Simulation summary

| compound | case | functional | remark | ⁷¹Ga NMR quadrupolar coupling parameter C_Q [MHz] |
|---|---|---|---|---|
| low-density a-InGaZnO<sub>4</sub> (ρ = 5.24 g/cm³) | Ga atom (bonded to 4 O; 3.76 Å from the defect) at interstitial H (charge -1; as H on metal; nearest metals Zn at 1.8 Å, In at 1.9 Å, In at 2.8 Å, Ga at 2.8 Å and In at 3.1 Å) | HSE06 on r2SCAN geometries | such values missed their lab check; a learned potential made the glass; usually not the lowest form at this charge | -15.7 |